Calculated properties

Crystal	Space group	Method	Result
W2Cu2O7	#2	r2SCAN	shear modulus 26 GPa; Young's modulus 68 GPa
SnNbRu2	#139	r2SCAN	bulk modulus 233 GPa